First-principles data

LDA gives Cd1 Mg1 O6 Zn4 [P3] (remark: doubtful: it includes the strain energy of another functional's geometry) a formation energy of -1.8 eV per atom.

LDA predicts that F6 In1 Rb2 Sc1 [Fm-3m] (remark: doubtful: it includes the strain energy of another functional's geometry) has a formation energy of -3.2 eV per atom.

PBE predicts that CrZrN2 [P4/mmm] (remark: doubtful: it includes the strain energy of another functional's geometry) has a formation energy of -1.0 eV per atom.

MACE-MPA-0 (machine-learned potential) predicts that Al3 Cu1 Sc4 [Im-3m] has a formation energy of -0.4 eV per atom.

LDA predicts that Ge2SSe [P21/m] (remark: doubtful: it includes the strain energy of another functional's geometry) has a formation energy of -0.3 eV per atom.

SevenNet-l3i5 (machine-learned potential) predicts that S4 Ta1 [P4/mcc] has a formation energy of -0.5 eV per atom.

PBEsol gives IrCoAl2 [Fm-3m] a formation energy of -0.8 eV per atom.

PBEsol predicts that MnFe6 [C2/m] has a formation energy of 0.0 eV per atom.

optB88-vdW predicts that C3 Ge1 Si4 [P-43m] has a formation energy of 0.2 eV per atom.

SevenNet-l3i5 (machine-learned potential) predicts that O6 Si2 Ti1 [C222] has a formation energy of -2.9 eV per atom.

PET-OMAD-S (machine-learned potential) gives a freestanding sheet of Pb2 S3 Se3 Sn2 [C2/m] (1 ML) (remark: doubtful: it includes the strain energy of another functional's geometry) a formation energy of -0.3 eV per atom.

LDA predicts that Al1 As2 B1 [C2/m] (remark: doubtful: it includes the strain energy of another functional's geometry) has a formation energy of 0.0 eV per atom.